[r2SCAN+rVV10] K2AuCoO4 (Amm2), (010) surface, 4.4 Å film (remark: doubtful: it includes the strain energy of another functional's geometry): surface energy = 0.3 J/m2
[r2SCAN] Ge5Si (C2), neutral Cu_i, 48 atoms per supercell: theoretical widest gap in the density of states around EF = 0.799 eV, theoretical energy gap between occupied and unoccupied states = 0.000 eV
[rVV10] 1T-NbS2, Cu_Nb, 1 of 9 replaced: substitution energy E_sub = 3.1 eV
[DD-PBE0] Mg2PbF6 (P-31m), neutral Mg_i, 27 atoms per supercell: theoretical widest gap in the density of states around EF = 4.671 eV, theoretical energy gap between occupied and unoccupied states = 3.705 eV